Simulation summary

compound & theory & spacing [Å] \\
\hline
tin (100)/fluorite-type cadmium fluoride (110) interface & r2SCAN+rVV10 & 2.19 \\